{"compound": "Mn2Al9", "space_group": "P21/c", "method": "r²SCAN", "total magnetic moment per atom [μB/atom]": 0.0}